Calculated properties

compound, system, method, remark, result
(101)-oriented α-cristobalite SiO2 with a single-silanol surface concentration of 4.9 × 10¹⁴ cm⁻², "Sn atom (in C5H15N2O3Sn; bonded to O and 2 N, and to O of the surface) of the adsorbed product of the step O-SnMe(NMe2)2* + O3 → O-Sn(NMe2)2(OOOMe)* (earlier: SnMe(NMe2)3 binds at O-H and loses NMe2 as HNMe2), surface concentration Γ = 0.61 nm⁻²", HSE06 ΔSCF on r2SCAN+rVV10 geometries, not checked against measurements; the product may have lower forms, core-level Sn 3d5/2 binding-energy shift (relative to Sn bonded to 3 N and C in gaseous SnMe(NMe2)3) 1.65 eV
hydroxylated (0001) slab of wurtzite ZnO (bridging OH: 5.6 nm⁻²), "Sn atom (in C5H15N2Sn; bonded to 2 N and C, and to 2 O of the surface) of the adsorbed product of the step O-H* + SnMe(NMe2)3 → O-SnMe(NMe2)2* + HNMe2, surface concentration Γ = 0.92 nm⁻²", PBEsol ΔSCF on r2SCAN+rVV10 geometries, not checked against measurements; the slab has an unscreened polarization field; the product may have lower forms, core-level Sn 3d5/2 binding-energy shift (relative to Sn bonded to 3 N and C in gaseous SnMe(NMe2)3) -2.35 eV
bare Al(111) slab, "Sn atom (bonded to 2 N, and to Al of the surface) of intact adsorbed Sn(NMe2)4, surface concentration Γ = 0.91 nm⁻²", RPBE ΔSCF on r2SCAN+rVV10 geometries, "not checked against measurements; partly dissociated, with a bond stretched by over 18%; at best metastable, as a reacted form is lower", "core-level Sn 3d5/2 binding-energy shift (relative to Sn bonded to 4 N in gaseous Sn(NMe2)4, after adding the adsorbate-free surface's work function) -2.08 eV"